First-principles data

PBEsol at r2SCAN's lattice run on wurtzite BeO (P63mc), B on Be's site next to B on Be's site, charge -1, C1 symmetry finished: smallest bond length r(B–O) at the defect centre = 1.446 Å, ⟨d(B–O)⟩ (2 neighbors, defect B with the larger minimum B–O distance) = 1.510 Å